rev-vdW-DF2 gives the dissociation of adsorbed CH2OH into adsorbed CHOH and H on Rh(100) (remark: this method missed its lab check) an activation barrier from the adsorbed reactant of 0.25 eV. RPBE//rev-vdW-DF2 predicts that the reaction Ir(MeCp)(cod)* → Ir(cyclo[C(CH2)CHCHCHCH])(cod)* + H* on Ir(111) precovered with 7.4 O per nm² (1.61 nm² cell, cod: 1,5-cyclooctadiene) (remark: includes a transfer of charge that depends on the cell, and is probably overstated; the reactant is unbound in this method, so this means little) has an activation barrier from the adsorbed reactant of 1.65 eV. RPBE//rev-vdW-DF2 predicts that the formation of 2 NH2* from N2H4* on Ru(10-15) at a precoverage of 8.9 NH nm⁻² (1.35 nm² cell) (remark: the layer rearranges into a higher form than its reference, and a lower one may exist) has an activation barrier from the adsorbed reactant of 0.99 eV, a reverse activation barrier from the separately adsorbed products of 3.11 eV and an energy of the transition state less that on the clean surface, both relative to the gas of 1.89 eV. rev-vdW-DF2 predicts that the reaction Mo(CH2CHCH2)Cp(CO)2* → Mo(cyclo[CCHCHCHCH])(CH2CHCH2)(CO)2* + H* on Mo(110) precovered with 9.1 CO per nm² (1.75 nm² cell) (remark: this method missed its lab check on clean surfaces' barriers; the barrier may be far too high, as the path may not begin at the reactant's lowest pose) has an activation barrier from the adsorbed reactant of 2.26 eV and an energy of the transition state less that on the clean surface, both relative to the gas of 3.50 eV.